Simulation summary

reaction Co(CH2CHCH2)(CO)3(g) + 1/2 CH3CH2OH(g) → Co(s) + 3/2 CH2CCH2(g) + 1/2 CH3CHO(g) + 3/2 CO2(g) by rev-vdW-DF2 (remark: this method missed its lab check, putting depositions too far uphill) → electronic reaction energy ΔE$_{r}$ 1.43 eV, Gibbs reaction energy at 200 °C, all gases at 1 bar each -0.02 eV, Gibbs reaction energy at 300 °C, all gases at 1 bar each -0.29 eV, Gibbs reaction energy at 400 °C, all gases at 1 bar each -0.55 eV
GaN(0001), with NH2 on three in four of the top Ga atoms and NH3 on the rest, after replacing 5.7 NH2 per nm² by Br, 1.05 nm² cell by r²SCAN+rVV10 (remark: a rebuilt layer, which a real surface needn't reach; the polar slab has an unscreened field) → vacuum level offset between the modified and unmodified surfaces (modified minus unmodified), referenced to the bulk-like region of the slab 1.80 eV
ZnSe (F-43m) with I on 3.12% of the Se sites (6.9×10²⁰ cm⁻³), periodic array of neutral dopants, at the undoped r2SCAN lattice, no spin-orbit coupling by HSE06 on r²SCAN geometries (remark: this method missed its lab check; the sampled k-points may miss some valleys) → ε$_{F}$ − ε$_{v}$ 3.547 eV, energy upshift ΔE of the fundamental absorption edge 1.297 eV, electron optical effective mass 0.366 m₀, unscreened free-carrier plasma energy 1.61 eV
Ni(iPr-dad)2 adsorbed on Al-terminated Ni2Al3(10-11), iPr-dad: 1,4-diisopropyl-1,4-diazabutadiene by detailed balance with unit sticking on optB88-vdW//rev-vdW-DF2 (remark: the same calculation in rev-vdW-DF2 missed its lab check on binding energies) → log10 of the thermal desorption rate constant k$_{des}$ in s⁻¹ at 200 °C -9.7, log10 of the thermal desorption rate constant k$_{des}$ in s⁻¹ at 300 °C -4.6, log10 of the thermal desorption rate constant k$_{des}$ in s⁻¹ at 400 °C -1.1
amorphous indium-gallium oxide (3:1 In:Ga), In atom (bonded to 6 O; 2.96 Å from the defect) at interstitial H (charge -1; as a hydroxyl; nearest metals In at 2.5 Å, In at 2.5 Å, In at 2.8 Å, In at 3.0 Å and In at 3.3 Å) by r²SCAN (remark: such values missed their lab check, which had only other elements; a learned potential made the glass; it may ionize in a larger cell; metals trap two of the electrons, and in HSE06 such forms are almost never as stable as charge +1; includes a lasting rearrangement of the glass) → C_Q (e²qQ/h) of ¹¹⁵In -113 MHz, quadrupolar asymmetry 0.65
the gas-phase dissociative electron attachment e⁻ + SbCl2(NEt2) → SbCl2⁻ + NEt2 by r²SCAN-D4//ωB97X-D3(BJ) (remark: not checked against measurements; a ground state's spin is unsure) → 0 K thermochemical limit for the reaction 0.42 eV
amorphous In-Ga-Zn oxide (In:Ga:Zn = 1:3:6), Zn atom (bonded to 4 O; 3.44 Å from the defect) at an O vacancy holding one H (charge +1; as H on metal; the missing O was bonded to 1 Ga and 3 Zn; nearest metals Ga at 1.7 Å, Zn at 2.0 Å, Zn at 2.1 Å, Zn at 2.6 Å and Zn at 3.4 Å) by r²SCAN (remark: such values missed their lab check; a learned potential made the glass) → C_Q(⁶⁷Zn) 17.5 MHz, quadrupolar asymmetry 0.84
amorphous Sc2O3, one triplet O2 molecule, at one cell's lowest site, centred 2.02 Å from the nearest atom of the undisturbed glass, closest contact O to O 2.40 Å by rev-vdW-DF2 on r²SCAN+rVV10 geometries (remark: not checked against measurements; a learned potential made the glass; bonds of the glass change; the search can miss sites where the gas takes an electron or reacts) → E$_{sol}$ (vs. free gas, < 0 if bound) 0.65 eV
amorphous indium gallium zinc oxide with an atomic ratio of In:Ga:Zn = 1:1:4, O atom (bonded to 4 Zn; 3.71 Å from the defect) at an O vacancy holding one H (charge +1; as H on metal; the missing O was bonded to 1 Ga and 2 Zn; nearest metals Ga at 1.8 Å, Zn at 2.1 Å, Zn at 2.8 Å, Zn at 3.2 Å and Zn at 3.3 Å) by HSE06 on r²SCAN geometries (remark: such values missed their lab check; a learned potential made the glass) → oxygen-17 quadrupolar coupling C_Q -2.25 MHz
hydroxylated (0001) surface of α-Al$_{2}$O$_{3}$ at a bridging OH coverage of 15.3 nm⁻², band of the O-H stretch of hydrogen-bonded OH bonded to two Al and Ru (the lower in wavenumber of 2 such; one mode per cell) at the reacting site after the step O-H* + Ru(EtCp)2 → O-Ru(EtCp)* + EtCpH, 1.4 nm² supercell by GGA-PBEsol (remark: not checked against measurements; the product may have lower forms; rough, from few k-points) → infrared band strength per cell, summed over the two in-plane axes 890 km/mol
freestanding 1L h-BN, one impact of a neutral 35 eV Ar atom, incident along the normal, aimed at a point 0.1 Å from the middle of the widest gap between the top atoms, on a line that passes 1.35 Å from N at the top and 1.38 Å from B at the top, slab at 0 K, at the moment of the greatest force on the projectile by RPBE on r²SCAN geometries (remark: not checked against measurements; one trajectory, not a mean) → potential energy relative to the slab at rest and the projectile at infinity 16.50 eV
p(2×2)-O/Ir(111) (0.25 ML, fcc hollow), C atom (in C4H12NSi; bonded to 3 H and Si; one of 2 alike) of reacted SiMe3(NMe2) (split into C4H12NSi (on Ir and O) and CH3 (on O)), adsorbed at a surface density of 0.98 × 10¹⁴ per cm² by RPBE ΔSCF on r²SCAN+rVV10 geometries (remark: not checked against measurements; other products may be lower; the hole is probably overscreened in this small cell) → core-level C 1s binding-energy shift (relative to C bonded to 3 H and Si in gaseous SiMe3(NMe2), after adding the adsorbate-free surface's work function) 0.08 eV
amorphous gallium-zinc oxide (1:5 Ga:Zn), O atom (bonded to 4 Zn; 3.30 Å from the defect) at interstitial H (charge -1; as H on metal; nearest metals Zn at 1.6 Å, Zn at 1.6 Å, Zn at 2.8 Å, Zn at 2.9 Å and Zn at 3.2 Å) by HSE06 on r²SCAN geometries (remark: such values missed their lab check; a learned potential made the glass; usually not the lowest form at this charge; includes a lasting rearrangement of the glass) → oxygen-17 quadrupolar coupling C_Q 2.46 MHz
bare (010) face of beta-Ga$_{2}$O$_{3}$, surface O atom (bonded to H and 2 Ga; 0.1 Å below the adsorbate-free surface's top heavy atom) beside the adsorbed product of the step H2 → H* + H* (H2 dissociates at a bond to H), adsorbed at a surface density of 0.73 × 10¹⁴ per cm² by HSE06 ΔSCF on r²SCAN+rVV10 geometries (remark: its lab check passed, but had no case like this; the surface is metastable, as it has a lower form; the product may have lower forms) → BE(O 1s) relative to E$_{vac}$ of the surface prior to adsorption (single-line experimental calibration) 538.12 eV, O 1s core-level shift with respect to the substrate line 1.83 eV
clean Ge(100)-p(2×2) with buckled dimers, N atom (bonded to 2 N) of intact adsorbed benzotriazole, adsorbed at a surface density of 0.78 × 10¹⁴ per cm² by PBEsol ΔSCF on r²SCAN+rVV10 geometries (remark: its lab check passed, but had no case like this; less sure, as electrons probably drifted into a level that the hole pulls down) → BE(N 1s) relative to E$_{vac}$ of the surface prior to adsorption (single-line experimental calibration) 405.10 eV
interstitial H in amorphous In-Mg oxide (In:Mg = 5:1), Fermi level at the conduction band minimum, against ½H2 by DD-PBE0 (remark: a learned potential made the glass; not checked against measurements) → standard deviation across samples of the minimum formation energy over all sites, charge +1 0.17 eV, standard deviation across samples of the formation energy at the most stable site in charge state -1 (hydride only for charge -1) 0.13 eV